DFT results

Ag₃TiF₇ (R3m, No. 160), -2% axial strain in the [112̄0] direction
functional: PBEsol
energy relative to the unstrained cell: 0.494 meV/atom
uniaxial stress, positive in tension: -0.609 GPa

Ca3Al2As4 (C2/c), +2.4% biaxial strain in the (010) plane, other dimensions held
functional: PBEsol
energy relative to the unstrained cell: 9.680 meV/atom
mean in-plane stress, positive in tension: 2.532 GPa

Y₂CN₂O₂ (P3̄m1, No. 164), shear strain of +6.75% between the [112̄0] and [11̄00] directions
functional: PBEsol
energy relative to the unstrained cell: 9.362 meV/atom
shear stress: 3.223 GPa

FrCsAt₂ (P4/mmm, No. 123), biaxially strained by +1.6% in the (001) plane, cell otherwise fixed
functional: r2SCAN
energy relative to the unstrained cell: 2.233 meV/atom
mean in-plane stress, positive in tension: 0.400 GPa

two-layer pseudowollastonite (calcium metasilicate), +2.4% axial strain in the [001] direction
functional: rigid-ion Morse (force field)
energy relative to the unstrained cell: 1.614 meV/atom
uniaxial stress, positive in tension: 1.701 GPa

In₅GaAs₃PSb₂ (P1, No. 1), ε_biax = +1.2% in the (010) plane
functional: PBEsol
energy relative to the unstrained cell: 1.723 meV/atom
mean in-plane stress, positive in tension: 0.815 GPa

scheelite-type strontium molybdate (I4₁/a, No. 88), biaxially strained by +4.5% in the (100) plane, cell otherwise fixed
functional: PBEsol
energy relative to the unstrained cell: 25.24 meV/atom
mean in-plane stress, positive in tension: 5.591 GPa

zinc-blende SiGe (F-43m), +0.75% uniaxial strain along [110]
functional: PBEsol
energy relative to the unstrained cell: 0.540 meV/atom
uniaxial stress, positive in tension: 1.072 GPa

Zn₂Sn₂As₃Sb (C2, No. 5), biaxially strained by -2.4% in the (001) plane, cell otherwise fixed
functional: PBEsol
energy relative to the unstrained cell: 13.39 meV/atom
mean in-plane stress, positive in tension: -3.560 GPa

CaWO4 (I41/a), +2% uniaxial strain along [001]
functional: r2SCAN
energy relative to the unstrained cell: 1.747 meV/atom
uniaxial stress, positive in tension: 2.121 GPa

MgLa₂SnO₆ (R3̄, No. 148), ε = +2.4% along [0001], all other strain components zero
functional: r2SCAN
energy relative to the unstrained cell: 5.487 meV/atom
uniaxial stress, positive in tension: 5.528 GPa

Hg3Zn2Te5 (I-4m2), -2.4% uniaxial strain along [001]
functional: PBEsol
energy relative to the unstrained cell: 1.594 meV/atom
uniaxial stress, positive in tension: -0.650 GPa

BaCdOPo (P6₃mc, No. 186), ε_biax = +0.75% in the (101̄0) plane
functional: PET-MAD-S 1.6 (machine-learned potential)
energy relative to the unstrained cell: 0.675 meV/atom
mean in-plane stress, positive in tension: 0.491 GPa

Mg₃Cd₃Se₂Te₄ (P3m1, No. 156), ε_biax = -0.5% in the (0001) plane
functional: PBEsol
energy relative to the unstrained cell: 0.340 meV/atom
mean in-plane stress, positive in tension: -0.349 GPa

ordered Sc₀.₇₅In₀.₂₅N (I4/mmm, No. 139), ε = +2% along [001], all other strain components zero
functional: r2SCAN
energy relative to the unstrained cell: 4.520 meV/atom
uniaxial stress, positive in tension: 6.377 GPa

high-temperature hexagonal barium monoaluminate, -1.5% axial strain in the [0001] direction
functional: rigid-ion Morse (force field)
energy relative to the unstrained cell: 1.771 meV/atom
uniaxial stress, positive in tension: -2.550 GPa

Ag₂SiS₃ (Cc, No. 9), -3% axial strain in the [010] direction
functional: r2SCAN
energy relative to the unstrained cell: 3.415 meV/atom
uniaxial stress, positive in tension: -1.626 GPa

Sc₂Te (I4/mmm, No. 139), ε_biax = -1.5% in the (001) plane
functional: PET-OMat-S (machine-learned potential)
energy relative to the unstrained cell: 3.619 meV/atom
mean in-plane stress, positive in tension: -1.779 GPa

indium(III) phosphide, shear strain of +5.4% between the [001] and [110] directions
functional: MACE-MPA-0 (machine-learned potential)
energy relative to the unstrained cell: 9.439 meV/atom
shear stress: 2.098 GPa

CoBi₂O₆ (P3̄1m, No. 162), ε = +2.4% along [0001], all other strain components zero
functional: SevenNet-l3i5 (machine-learned potential)
energy relative to the unstrained cell: 2.229 meV/atom
uniaxial stress, positive in tension: 2.187 GPa

In2Al2P3As (R3m), +1.5% biaxial strain in the (0001) plane
functional: PBEsol
energy relative to the unstrained cell: 4.830 meV/atom
mean in-plane stress, positive in tension: 2.158 GPa

LiCdInSe₃ (Cm, No. 8), ε_biax = +1.2% in the (001) plane
functional: r2SCAN
energy relative to the unstrained cell: 1.298 meV/atom
mean in-plane stress, positive in tension: 0.633 GPa

hexagonal perovskite barium nickelate, -3% axial strain in the [0001] direction
functional: r2SCAN+rVV10
energy relative to the unstrained cell: 10.44 meV/atom
uniaxial stress, positive in tension: -8.696 GPa

CaMg₂Bi₂ (P3̄m1, No. 164), ε_biax = -1.5% in the (0001) plane
functional: PET-OMAD-S (machine-learned potential)
energy relative to the unstrained cell: 3.439 meV/atom
mean in-plane stress, positive in tension: -1.318 GPa

BaSiF6 (R-3m), +1% uniaxial strain along [0001]
functional: LDA
energy relative to the unstrained cell: 0.541 meV/atom
uniaxial stress, positive in tension: 1.457 GPa

MgHgZn₂Te₄ (P3m1, No. 156), ε_biax = -1% in the (0001) plane
functional: PBEsol
energy relative to the unstrained cell: 1.569 meV/atom
mean in-plane stress, positive in tension: -0.824 GPa

In₄AsPSb₂ (I4̄, No. 82), +2% axial strain in the [001] direction
functional: Hartree-Fock
energy relative to the unstrained cell: 2.814 meV/atom
uniaxial stress, positive in tension: 1.512 GPa

theta-aluminium oxide (C2/m, No. 12), ε_biax = +2% in the (001) plane
functional: PET-MAD-S 1.6 (machine-learned potential)
energy relative to the unstrained cell: 9.514 meV/atom
mean in-plane stress, positive in tension: 7.965 GPa

ordered Ge₀.₅Si₂.₅N₄ (F4̄3m, No. 216), -0.8% axial strain in the [111] direction
functional: r2SCAN
energy relative to the unstrained cell: 1.270 meV/atom
uniaxial stress, positive in tension: -6.006 GPa

Hg2SeTe (R3m), +3% biaxial strain in the (11-20) plane
functional: HISS
energy relative to the unstrained cell: 14.88 meV/atom
mean in-plane stress, positive in tension: 2.494 GPa

K₂SrSnS₄ (I4̄2m, No. 121), ε_biax = -4.5% in the (001) plane
functional: r2SCAN
energy relative to the unstrained cell: 20.42 meV/atom
mean in-plane stress, positive in tension: -2.977 GPa

YAgSSe (Cmm2, No. 35), ε = +2.25% along [010], all other strain components zero
functional: r2SCAN
energy relative to the unstrained cell: 4.111 meV/atom
uniaxial stress, positive in tension: 2.452 GPa